Task: estimate the r2SCAN-D4//rev-vdW-DF2 result for solid Ga(C14H23N2O2)(Me)2 (C14H23N2O2 has SMILES CC(C1=NC(C(C)C)CO1)=C1[N-]C(C(C)C)CO1) (molecular crystal, space group P212121, 8 formula units per primitive cell, hypothetical packing copied from the Al analogue) (remark: the same calculation in rev-vdW-DF2 missed its lab check on differences between like compounds).
Answer: static sublimation energy (no vibrations) 107.1 kJ/mol, sublimation enthalpy at 298 K (estimated as the static energy minus 2RT) 102.2 kJ/mol and D4 dispersion part of the static sublimation energy 72.4 kJ/mol

Task: estimate the rev-vdW-DF2 result for solid Ti(C9H27Si4)(NMe2)3 (C9H27Si4 has SMILES C[Si](C)(C)[Si-]([Si](C)(C)C)[Si](C)(C)C) (molecular crystal, space group R3c, 2 formula units per primitive cell, hypothetical packing copied from the Hf analogue) (remark: this method missed its lab check on differences between like compounds; this functional's sublimation energies depend on the pseudopotentials).
Answer: static sublimation energy (no vibrations) 137.9 kJ/mol, sublimation enthalpy at 298 K 134.5 kJ/mol, energy to separate the crystal into unrelaxed molecules 142.9 kJ/mol and energy change of a free molecule on relaxing from its shape in the crystal -4.9 kJ/mol